First-principles data

formula & symmetry & method & remark & mean electronic relative permittivity & long-wavelength refractive index (mean over directions) \\
\hline
YGaN$_2$ & P3m1, No. 156 & DFT (PBEsol) & doubtful & 7.386 & 2.718 \\